PBEsol predicts that N substituting for O (1-fold site) in PbVO3 (P4mm) (1 in 18) has a lattice parameter along the a axis of 3.767 angstrom, a cell length c of 4.605 angstrom, an average distance from the dopant atom to the nearest neighboring atom of 1.648 angstrom and a relative change in volume per atom of -1.513 %.

r²SCAN gives the neutral point defect In_Sc in tetragonal ScIn₃N₄ (scandium indium nitride) (P4/mmm) (-3% biaxial (001) strain, 32-atom supercell, elemental reference states) (remark: doubtful: it includes the strain energy of another functional's geometry) a formation enthalpy of 4.2 eV.

PBEsol gives monoclinic Bi₃SbS₂Te₂Se₂ (Cm) (remark: doubtful: it includes the strain energy of another functional's geometry) an E_mix (ref. Bi₃SbS₂Te₄ and Bi₃SbS₂Se₄, both Cm) of -12.84 meV/atom.

PBEsol predicts that a two-dimensional (2D) nanosheet of SnPb₃Se₄ (tin lead selenide) has an E_f of -0.4 eV atom⁻¹.

PBE+D3(BJ) predicts that a two-dimensional (2D) nanosheet of monoclinic SnPtS₂Se₂ (C2/m) (1 layer thick) has an average electron effective mass of 0.52 mₑ.

PBEsol gives monoclinic Ir-Co compound Ir₂Co₃ (C2/m) a mean atomic volume of 12 Å³/atom.

PET-OMat-S (machine-learned potential) predicts that the (10-11) surface of BaCd2Sb2 (P-3m1) (7.3 Å film) has an E_surf of 0.2 J/m^2.

LDA gives the point defect P_C (next to 6 Hf) in rhombohedral Hf₂Ti₂C₃N (R3̄m) (16.7% P doping) a density of electronic states g(E) within roughly 0.4 eV on either side of the Fermi level of 0.284 states/eV per atom.

PBEsol gives the (11-20) surface of InGaZnO4 (R3m) (8.3 Å film) a nearest-neighbor distance averaged over all atoms of 1.946 angstrom, an extent of the slab's atomic coordinates along the surface normal of 6.840 angstrom and a shortest interatomic distance of 1.849 angstrom.

PBEsol gives cubic lithium (Fm3̄m) a lattice parameter along the a axis of 4.334 angstrom, a crystal density of 0.566 g/cc, a nearest-neighbor distance averaged over all atoms of 3.065 angstrom and a shortest interatomic distance of 3.065 angstrom. Experimentally, it has a = 4.388 Å (γ, fcc, cold-worked, below -201 C) and a density of 0.5445 g/cm³ (ccp, 78 K).

PBEsol predicts that rhombohedral K₄ZnAsP (R3m) has a lattice parameter along the a axis of 5.615 angstrom and a cell length c of 26.26 angstrom.

PBE gives a (112̄0) slab of rhombohedral MgCd₄Se₅ (magnesium cadmium selenide) (R3m) (6.5-Å-thick slab) an E_surf of 0.3 J/m^2.